Computed values

1. corundum-type gallia: hybrid DFT (HSE06) calculated band-gap energy 4.63 eV; vs experiment: band gap 5.1 eV (α, corundum)
2. cesium lanthanum actinium sulfide Cs4LaAc3S8 in R-3m, No. 166: r²SCAN+rVV10 distance between the nearest lanthanum and sulfur atoms 2.94 Å, distance between the nearest actinium and sulfur atoms 3.00 Å, distance between the nearest cesium and sulfur atoms 3.54 Å
3. Ni2FeSbO6 in R3: r²SCAN+U in-plane electron effective mass m*ab 12 m_e
4. BaMg3GeN4 in Cm: DFT (r2SCAN) shear modulus G 74.7 GPa, modulus of elasticity 184 GPa, Poisson ratio (ν) 0.23, ρ 4.58 g/cm3, modulus of hydrostatic compression 113 GPa, A^U 0.11